DFT results

Ta2N (P-3m1), randomly distributed substitutional S on N sites, 9% of N sites, equivalent to 3.0 per 100 total lattice sites by DFT (PBEsol) -> RMS atomic displacement from lattice sites 0.09 Å, largest principal strain against the perfect crystal at equal volume (in any cell, uncertain by up to 2 points) 0.6 %
RhAl (Pm-3m), randomly distributed substitutional F on Rh sites, 6% of Rh sites, equivalent to 2.8 per 100 total lattice sites by DFT (PBEsol) (remark: many defects may have changed form on relaxing) -> RMS atomic displacement from lattice sites 0.14 Å, largest principal strain against the perfect crystal at equal volume (in any cell, uncertain by up to 2 points) 0.4 %
NiSi2 (Fm-3m), randomly distributed substitutional Si on Ni sites, 17% of Ni sites, equivalent to 5.8 per 100 total lattice sites by DFT (PBEsol) (remark: a cell changed shape, which a film might not allow) -> RMS atomic displacement from lattice sites 0.15 Å, largest principal strain against the perfect crystal at equal volume (in any cell, uncertain by up to 2 points) 4.1 %